* BaSrPb2O6 (Imm2), under +4.5% shear between [100] and [010]: DFT (PBEsol) (remark: doubtful) m_h* (harmonic average over directions) 1.632 m_e